Calculated properties

Q: What does LAK + Landauer transport give for the (60$\bar{6}$1) twin boundary of TaN with the WC structure (remark: the same calculation in r2SCAN missed its lab check on pure metals' clean boundaries; a lower structure may exist; sensitive to the cell, as the crystal has few channels)?
A: The ASR (area-specific resistance) is 539 fΩ m², the mean electron reflectivity is 93.9 % and the ballistic Landauer conductance per unit area is 0.001743 ×10¹⁵ S/m².

Q: What does LAK + Landauer transport give for the 12.7°/[110] asymmetric tilt boundary joining the ($\bar{6}$ 6 7) plane of one grain to the ($\bar{7}$ 7 5) plane of the other in CsCl-type NiAl (remark: the same calculation in r2SCAN missed its lab check on pure metals' clean boundaries; a form of nearly equal energy has another resistance)?
A: The ASR (area-specific resistance) is 0.400 fΩ m², the mean electron reflectivity is 30.0 % and the ballistic Landauer conductance per unit area is 0.7502 ×10¹⁵ S/m².

Task: estimate the r2SCAN + Landauer transport result for the Σ59 (7-13)[11-2] symmetric tilt grain boundary in fcc Au (remark: this method missed its lab check; a lower structure may exist).
Answer: ASR (area-specific resistance) 0.238 fΩ m², mean electron reflectivity 17.5 % and ballistic Landauer conductance per unit area 0.7336 ×10¹⁵ S/m²

Task: estimate the PBEsol + Landauer transport result for the fcc-Rh(111)/bcc-Nb(110) (4 ML)/fcc-Rh(111) junction (bottom layer first, near-coincidence cell with 11, 9 and 11 surface unit cells, strain no more than 0.4%, twist angles between neighbouring crystals' close-packed directions θ$_1$ = 5°, θ$_2$ = 5°, parallel lead orientations (no twin)) (remark: the same calculation in r2SCAN missed its lab check on sharp joins of pure metals; an idealized interface).
Answer: ASR (area-specific resistance) 1.36 fΩ m², mean electron reflectivity 75.0 % and ballistic Landauer conductance per unit area 0.5498 ×10¹⁵ S/m²

Task: estimate the LAK + Landauer transport result for the (31-43) twin boundary in WC-type WC (remark: the same calculation in r2SCAN missed its lab check on pure metals' clean boundaries).
Answer: ASR (area-specific resistance) 12.7 fΩ m², mean electron reflectivity 72.7 % and ballistic Landauer conductance per unit area 0.05721 ×10¹⁵ S/m²

Task: estimate the PBEsol with spin–orbit coupling + Landauer transport result for the (30$\bar{3}$2)[1$\bar{2}$10] symmetric tilt grain boundary of hcp Hf (remark: the same calculation in r2SCAN missed its lab check).
Answer: ASR (area-specific resistance) 2.70 fΩ m², mean electron reflectivity 57.9 % and ballistic Landauer conductance per unit area 0.2149 ×10¹⁵ S/m²